Computed values

MACE-MPA-0+D3(BJ) (machine-learned potential) gives C3H3IN2O3 (#11) (at 3 GPa) an average volume per atom of 12 Å³/atom.